First-principles data

Compound & Symmetry & System & Functional & Remark & Average Fermi velocity [×10⁵ m/s] \\
\hline
NaPd3H2 & Cmmm & r2SCAN structure, axes c < a < b & HSE06 & - & 7.92 \\
Pd3In & #221 & DFT-r2SCAN optimised crystal structure & PBEsol & - & 5.30 \\
Zr3Al3C5 & #194 & DFT-r2SCAN optimised crystal structure & HSE06 & - & 9.31 \\
marcasite-type nickel diantimonide & - & at the r2SCAN equilibrium geometry, lattice constants ordered c < a < b & r2SCAN + SOC & - & 6.78 \\
YMoC2 & #62 & r2SCAN-relaxed structure, b < a < c & PBEsol & - & 3.99 \\
TlCu2S2 & #139 & DFT-r2SCAN optimised crystal structure & LAK & - & 3.38 \\
Y5Ir3 & #193 & DFT-r2SCAN optimised crystal structure & r²SCAN & the structure isn't fully relaxed & 2.97 \\
Li4Ba3Sb4 & #71 & r²SCAN geometry, a < b < c setting & r2SCAN + SOC & without dispersion, so weakly bound layers or chains may lie too far apart; its Fermi surface is small, so slight doping could change this greatly; it has a gap, or nearly one, in some functional, so may be no metal & 2.73 \\
Li2AgSn & #225 & DFT-r2SCAN optimised crystal structure & PBEsol & the lattice has imaginary phonons at 295 K in one or more functionals & 10.7 \\
LaRu2P2 & #139 & DFT-r2SCAN optimised crystal structure & HSE06 & - & 6.64 \\
Lu2Cu2In & #127 & DFT-r2SCAN optimised crystal structure & LAK & - & 5.35 \\
CoPdP & P4/nmm & r2SCAN structure & HSE06 & - & 5.69 \\
LuNiAl4 & #63 & structure optimized with r2SCAN, axes chosen so that b > c > a & HSE06 & - & 7.78 \\
B1 yttrium monoarsenide & - & DFT-r2SCAN optimised crystal structure & HSE06 & - & 6.30 \\
Nb2CP & P63/mmc & r2SCAN structure & PBEsol & - & 6.43 \\
δ-AuSn & #194 & DFT-r2SCAN optimised crystal structure & HSE06 & - & 13.8 \\
La3Ta2N6 & #139 & DFT-r2SCAN optimised crystal structure & HSE06 & - & 7.96 \\
KIn4 & #139 & DFT-r2SCAN optimised crystal structure & r²SCAN & - & 10.3 \\
Tl2PdSe2 & #55 & at the r2SCAN equilibrium geometry, lattice constants ordered c < a < b & r2SCAN + SOC & without dispersion, so weakly bound layers or chains may lie too far apart; its Fermi surface is small, so slight doping could change this greatly; it has a gap, or nearly one, in some functional, so may be no metal & 2.72 \\
YPdZn & #62 & r2SCAN-relaxed structure, b < a < c & PBEsol & - & 5.04 \\
LiMgAuSn & #216 & DFT-r2SCAN optimised crystal structure & HSE06 & the lattice has imaginary phonons at 295 K in one or more functionals & 10.4 \\
niobium gallium carbide MAX phase & #194 & DFT-r2SCAN optimised crystal structure & HSE06 & - & 6.61 \\
SrNi3Ge2 & #194 & DFT-r2SCAN optimised crystal structure & HSE06 & - & 8.09 \\
Sr2Pb3 & #127 & DFT-r2SCAN optimised crystal structure & PBEsol & - & 6.26 \\
MgNi6Si6 & #191 & DFT-r2SCAN optimised crystal structure & HSE06 & - & 6.59 \\
ZrCu & #11 & r²SCAN geometry, a < b < c setting & HSE06 & the lattice has imaginary phonons at 295 K in one or more functionals & 3.54 \\
LiAu3Sn4 & P63mc & r2SCAN structure & HSE06 & - & 9.59 \\
Ti3AuH3 & #223 & DFT-r2SCAN optimised crystal structure & r2SCAN + SOC & - & 3.71 \\
V3Zn2N & #213 & DFT-r2SCAN optimised crystal structure & HSE06 & this method found a gap on its coarse mesh, which may be false & 2.42 \\
BaRh3Pb6 & #63 & at the r2SCAN equilibrium geometry, lattice constants ordered c < a < b & r²SCAN & - & 5.17 \\
LaTiGe3 & #194 & DFT-r2SCAN optimised crystal structure & HSE06 & - & 6.16 \\
LaOs2 & P63/mmc & r2SCAN structure & r2SCAN + SOC & - & 3.02 \\